Calculated properties

Task: estimate the RPBE harmonic vibrations result for Pd on Pt(111) at +0.5% strain and 400 °C.
Answer: ν(M–CO) of atop CO 445 1/cm